First-principles data

Cd3 Mg1 S2 Te2 in Pmm2, +1.6% biaxial strain in the (100) plane, other dimensions held by r2SCAN meta-GGA -> mean distance to the nearest neighbour 2.668 Å, shortest distance from Mg to its first shell of neighbours 2.534 Å, longest distance from Mg to its first shell of neighbours 2.792 Å
Cr1 O6 Re1 in P4/mmm, on the lattice of CrMoO6 by r2SCAN meta-GGA -> mean distance to the nearest neighbour 1.848 Å, mean distance from the Re site to its 6 nearest neighbours 1.850 Å
B2 Ga1 N1 P4 Sc2 in Imm2, on the lattice of GaAl2B2P4N by r2SCAN meta-GGA -> mean distance to the nearest neighbour 1.932 Å, mean distance from the Sc site to its 4 nearest neighbours 2.454 Å
D022 VAl3 in I4/mmm, +2.4% shear strain between [100] and [001] by r2SCAN meta-GGA -> mean distance to the nearest neighbour 2.642 Å, shortest distance from V to its first shell of neighbours 2.646 Å, longest distance from V to its first shell of neighbours 2.819 Å
Ag1 Ga1 Se2 in P4_2/m, on the lattice of AuGaSe2 by HSE06 hybrid DFT -> mean distance to the nearest neighbour 2.453 Å, mean distance from the Ag site to its 2 nearest neighbours 2.497 Å
C1 Ge4 Si7 in P3m1, +1.5% biaxial strain in the (0001) plane, other dimensions held by r2SCAN meta-GGA -> mean distance to the nearest neighbour 2.301 Å, shortest distance from C to its first shell of neighbours 2.019 Å, longest distance from C to its first shell of neighbours 2.289 Å
As1 Sb2 Se4 in R-3m, on the lattice of AsSb2Te4 by r2SCAN+rVV10 -> mean distance to the nearest neighbour 2.850 Å, mean distance from the Se site to its first shell of neighbours 2.924 Å
Al3 B1 Co6 Y2 in P-6m2, on the lattice of Y2Ir6Al3B by r2SCAN meta-GGA -> mean distance to the nearest neighbour 2.440 Å, mean distance from the Co site to its 8 nearest neighbours 2.599 Å
Cl5 La2 Na2 Sb1 in I4/mmm, on the lattice of Na2La2AsCl5 by r2SCAN+D3(BJ) -> mean distance to the nearest neighbour 2.849 Å, mean distance from the Sb site to its 6 nearest neighbours 3.062 Å
tetragonal scheelite BiVO4, -3% uniaxial strain along [001], other dimensions held by HSE06 hybrid DFT -> mean distance to the nearest neighbour 1.825 Å, shortest distance from O to its first shell of neighbours 1.706 Å, longest distance from O to its first shell of neighbours 1.706 Å
Se3 Sn3 Te5 V1 in P3m1, on the lattice of Mo3VSe3Te5 by r2SCAN+rVV10 -> mean distance to the nearest neighbour 2.801 Å, mean distance from the Sn site to its 6 nearest neighbours 2.943 Å
Mn2NiZnC in P4/mmm, spins up-up-down by GGA-PBEsol -> mean distance to the nearest neighbour 2.042 Å
V2OH2F2 in C2/c, +1.2% shear strain between [010] and [001] by HSE06 hybrid DFT -> mean distance to the nearest neighbour 1.847 Å, shortest distance from O to its first shell of neighbours 1.757 Å, longest distance from O to its first shell of neighbours 1.758 Å
C1 Si1 Ti1 V1 in P-3m1, -2.4% uniaxial strain along [0001], other dimensions held by r2SCAN meta-GGA -> mean distance to the nearest neighbour 2.174 Å, shortest distance from V to its first shell of neighbours 2.032 Å, longest distance from V to its first shell of neighbours 2.032 Å
Cu3Au-type PtCu3, +3% uniaxial strain along [110], other dimensions held by r2SCAN meta-GGA -> mean distance to the nearest neighbour 2.605 Å, shortest distance from Cu to its first shell of neighbours 2.605 Å, longest distance from Cu to its first shell of neighbours 2.684 Å
Sr3Ti2O7 in I4/mmm, on the lattice of Sr3Ge2O7 by HSE06 hybrid DFT -> mean distance to the nearest neighbour 2.065 Å, mean distance from the Ti site to its 6 nearest neighbours 1.920 Å
Cr1 Te4 Ti2 in C2/m, spins 120° spiral by GGA-PBEsol -> mean distance to the nearest neighbour 2.698 Å
Si1 Te1 in C2, +1% uniaxial strain along [100], other dimensions held by HSE06+D3 -> mean distance to the nearest neighbour 2.454 Å, shortest distance from Te to its first shell of neighbours 2.524 Å, longest distance from Te to its first shell of neighbours 2.526 Å
Cs2La2TeSe3 in P3m1, +3% biaxial strain in the (11-20) plane, other dimensions held by HSE06 hybrid DFT -> mean distance to the nearest neighbour 3.270 Å, shortest distance from Te to its first shell of neighbours 3.246 Å, longest distance from Te to its first shell of neighbours 3.269 Å
AlInS2 in R-3m, on the lattice of ScInS2 by r2SCAN meta-GGA -> mean distance to the nearest neighbour 2.704 Å, mean distance from the Al site to its 6 nearest neighbours 2.516 Å
Bi1 O6 Sb1 Sr2 in R-3, on the lattice of Ca2BiSbO6 by HSE06 hybrid DFT -> mean distance to the nearest neighbour 2.097 Å, mean distance from the Sr site to its 6 nearest neighbours 2.629 Å
Mg4 S5 Zn1 in R3m, on the lattice of Mg4ZnSe5 by GGA-PBEsol -> mean distance to the nearest neighbour 2.521 Å, mean distance from the S site to its 4 nearest neighbours 2.545 Å
Co1 Sb1 Sr1 in P6_3/mmc, on the lattice of SrPdSb by GGA-PBEsol -> mean distance to the nearest neighbour 2.882 Å, mean distance from the Co site to its 3 nearest neighbours 2.603 Å
O2 Pb1 V1 in R-3m, spins up-up-down-down by GGA-PBEsol -> mean distance to the nearest neighbour 2.139 Å
Al1 As3 In3 N1 in P3m1, +2.4% biaxial strain in the (0001) plane, other dimensions held by r2SCAN meta-GGA -> mean distance to the nearest neighbour 2.434 Å, shortest distance from In to its first shell of neighbours 2.173 Å, longest distance from In to its first shell of neighbours 2.683 Å
B2 Cr1 in R-3m, +2.4% biaxial strain in the (10-10) plane, other dimensions held by r2SCAN meta-GGA -> mean distance to the nearest neighbour 1.873 Å, shortest distance from Cr to its first shell of neighbours 2.124 Å, longest distance from Cr to its first shell of neighbours 2.268 Å
In1 N1 Sc2 in R-3m, +2% uniaxial strain along [0001], other dimensions held by r2SCAN meta-GGA -> mean distance to the nearest neighbour 2.482 Å, shortest distance from In to its first shell of neighbours 3.185 Å, longest distance from In to its first shell of neighbours 3.274 Å
Rh1 V1 in Cmmm, -2.25% uniaxial strain along [010], other dimensions held by r2SCAN meta-GGA -> mean distance to the nearest neighbour 2.468 Å, shortest distance from V to its first shell of neighbours 2.329 Å, longest distance from V to its first shell of neighbours 2.794 Å
Ga10 La2 Ni1 in I4/mmm, +3% biaxial strain in the (100) plane, other dimensions held by r2SCAN meta-GGA -> mean distance to the nearest neighbour 2.651 Å, shortest distance from Ni to its first shell of neighbours 2.522 Å, longest distance from Ni to its first shell of neighbours 2.570 Å
Au4 Ni1 in I4/mmm, on the lattice of Pd4Ni by r2SCAN meta-GGA -> mean distance to the nearest neighbour 2.624 Å, mean distance from the Au site to its 12 nearest neighbours 2.745 Å
L10 NiFe, +1.12% shear strain between [001] and [100] by GGA-PBEsol -> mean distance to the nearest neighbour 2.467 Å, shortest distance from Ni to its first shell of neighbours 2.467 Å, longest distance from Ni to its first shell of neighbours 2.493 Å
Co1 O2 Pt1 in R-3m, +1.12% shear strain between [1-100] and [0001] by r2SCAN meta-GGA -> mean distance to the nearest neighbour 1.920 Å, shortest distance from O to its first shell of neighbours 1.893 Å, longest distance from O to its first shell of neighbours 2.000 Å